Computed values

formula	symmetry	case	functional	remark	result
V_Ga near the interface of HfO2 with the (0001) face of GaN	-	GaN (000-1) N-face against HfO2, interface 2, 1.6 Å into GaN, site bonded to 4 N	HSE06	one site in one model; includes a wider rearrangement of the stack; not converged with the cell's size; this method missed its lab check	+1/0 trap level above the valence band edge of amorphous HfO2 2.56 eV; E_CBM(a-HfO2) − ε(+1/0) 2.99 eV; 0/-1 CTL relative to the GaN VBM 2.36 eV; distance below the GaN CBM of the Fermi level at which charge states 0 and -1 have equal formation energy 0.85 eV; 0/-1 trap level above the valence band edge of amorphous HfO2 3.03 eV; E_CBM(a-HfO2) − ε(0/-1) 2.52 eV
clean 4H-SiC (11-20)	-	P atom (in PH2; bonded to 2 H, and to C of the surface) of reacted PH3 (split into PH2 (on C) and H (on Si)), 0.93 nm⁻² coverage	r²SCAN ΔSCF on r²SCAN+rVV10 geometries	its lab check passed, but had no case like this; other products may be lower	P 2p3/2 core-level binding energy (CLBE, from the surface's pre-adsorption vacuum level, aligned to one measured peak) 136.60 eV
ZrHfO4	#7	La–H complex (La_Zr–H_i), polar orthorhombic phase, Hf and Zr in alternate (001) planes, charge -1, spin 1/2, about C1 symmetry, nucleus: Zr with 7 O at 2.12 to 2.38 Å and 1 H at 2.43 Å, with the most spin	r²SCAN on HSE06 geometries	not checked against measurements; this charge is never the stable one	⁹¹Zr nuclear quadrupole coupling constant (NQCC) -16.7 MHz
beta-Ga2O3	-	Be–Cl complex (Be_Ga–Cl_O), charge +1, spin 1/2, on the Ga site with 4 O at a mean 1.84 Å and the O site with 3 Ga at a mean 1.91 Å, about C1 symmetry, nucleus: O with 1 Be at 1.68 Å and 2 Ga at 1.94 to 2.10 Å, with the most spin	DD-PBE0 on HSE06 geometries	-	¹⁷O isotropic hyperfine coupling constant -73.1 MHz; anisotropic part b of the ¹⁷O hyperfine interaction (A∥ = a_iso + 2b) -103 MHz; ¹⁷O quadrupole coupling constant -8.24 MHz; spin-up minus spin-down electron count in the atom's Voronoi cell 0.649 electrons
zinc-blende GaAs	F-43m	interstitial Ta, charge +2, 3 unpaired electrons, no free-carrier scattering, 1e20 defects/cm³	PBEsol (partly with r²SCAN force constants) + T-matrix and Boltzmann transport	the same calculation in r2SCAN missed its lab check on dopants that give free carriers; the defect's scattering is probably a little low; leaves out scattering by the defect's spin or reorientation	phonon heat conductivity at a temperature of 200 K 24.9 W m-1 K-1; phonon heat conductivity at a temperature of 400 K 14.8 W m-1 K-1; phonon heat conductivity at a temperature of 600 K 10.6 W m-1 K-1
Si-O bond breaking by H2F3⁻ in the water-solvated Si(OSiH3)2(CH3)-OSiH3 cluster model of a low-permittivity organosilicate	-	3 added explicit waters, c(etchant) = 1 mol/L, along the associative path	ωB97M-V/SMD//B3LYP-D4	this method missed its lab check	G_rel of the intermediate (adduct, 25 °C, separated reactants as reference) 53.7 kJ/mol
bare In0.5Ga0.5As(110)	-	C atom (bonded to 3 H and C; one of 2 alike) of intact adsorbed acetylacetone (enol), coverage 0.69 per nm²	HSE06 ΔSCF on r²SCAN+rVV10 geometries	not checked against measurements; the alloy is an ordered stand-in; less sure, as electrons probably drifted into a level that the hole pulls down	C 1s binding energy shift referenced to gas-phase 2,4-pentanedione (C bonded to 3 H and C), mean over 2 such atoms -0.66 eV
HfSiO4	I41/amd	Ni on Si's site	r2SCAN	-	Ni–O nearest-neighbour bond length for charge -4 1.77 Å; off-centre displacement of the Ni atom at charge -4 0.80 Å
Ir	#225	interstitial N paired with Cu substituting for Ir, supercell, N_sites = 108	r2SCAN	not checked against measurements; only an order of magnitude, with no vibrational entropy	log10 of the equilibrium association constant K = [XY]/([X][Y]) in dilute solution at 100 °C (pair and free-solute concentrations per host atom) 4.1; log10 of the equilibrium association constant K = [XY]/([X][Y]) in dilute solution at 400 °C (pair and free-solute concentrations per host atom) 2.6
bixbyite Y2O3	-	N–Si complex (N_O–Si_Y), net charge +3, electron spin 1/2, host Y site with 6 bonds to O averaging 2.28 Å, symmetry close to C1	DD-PBE0 on HSE06 geometries	-	N↑ − N↓ summed over all N atoms 0.74 electrons; N↑ − N↓ summed over all O atoms 0.25 electrons; N↑ − N↓ summed over all Si atoms 0.00 electrons; N↑ − N↓ summed over all Y atoms 0.00 electrons
amorphous Ga-Zn oxide (Ga:Zn = 5:1)	-	O atom (bonded to 3 Ga; 3.45 Å from the defect) at an O vacancy (charge +2; the missing O was bonded to 4 Ga; nearest metals Ga at 2.0 Å, Ga at 2.1 Å, Ga at 2.3 Å, Ga at 2.4 Å and Ga at 3.6 Å)	r2SCAN	not checked against measurements; a learned potential made the glass; without the cell's charged background, about 0.2 eV higher per unit of positive charge; with the core hole its sign may differ	initial-state O 1s binding energy relative to the average for oxygen in the defect-free film 0.23 eV; O 1s binding energy shift in the initial-state approximation, relative to the same atom without the defect 0.06 eV
gas-phase oxidative addition IrCp(CO) + Cl2 → IrCpCl2(CO)	-	-	CCSD(T)//ωB97X-D3(BJ)	the same calculation in ωB97M-V missed its lab check on transition metals' reaction enthalpies; strong spin-orbit coupling is left out	enthalpy of reaction at 298 K -414.8 kJ/mol
the gas-phase dissociative electron attachment e⁻ + Zr(NHtBu)(OMe)3 → Zr(OMe)3⁻ + NHtBu	-	-	B2GP-PLYP-D3(BJ)//ωB97X-D3(BJ)	not checked against measurements	thermochemical threshold at 0 K 3.78 eV
the gas-phase dissociation Mo(CO)4(py) → Mo(CO)4 + pyridine	-	py: pyridine	B2GP-PLYP-D3(BJ)//ωB97X-D3(BJ)	not checked against measurements	bond dissociation energy at 0 K 1.63 eV
the aqueous oxidation of the Si-C bond of Si(OH)F2-CH3 (a cluster model of a low-k organosilicate) by peracetic acid	-	3 further explicit waters, etchant at 1 mol/L, multistep oxidation	PBE0-D3(BJ)/SMD//B3LYP-D4	this method missed its lab check	overall free-energy barrier ΔG‡ (25 °C, largest climb from the reactants or any earlier minimum) 120.8 kJ/mol; log₁₀(k_TST/s⁻¹) per bond (25 °C, [etchant] = 1 M) -8.4
amorphous In-Ga-Zn oxide (In:Ga:Zn = 5:1:3)	-	O atom (bonded to 2 In and 2 Zn; 3.43 Å from the defect) at interstitial H (charge -1; as a hydroxyl; nearest metals Zn at 2.5 Å, Zn at 2.8 Å, In at 2.8 Å, In at 2.8 Å and Zn at 2.8 Å)	r2SCAN	not checked against measurements; a learned potential made the glass; it may ionize in a larger cell; metals trap two of the electrons, and in HSE06 such forms are almost never as stable as charge +1; includes a lasting rearrangement of the glass; without the cell's charged background, about 0.2 eV higher per unit of positive charge; with the core hole its sign may differ	initial-state O 1s binding energy relative to the average for oxygen in the defect-free film 0.31 eV; O 1s binding energy shift in the initial-state approximation, relative to the same atom without the defect 0.05 eV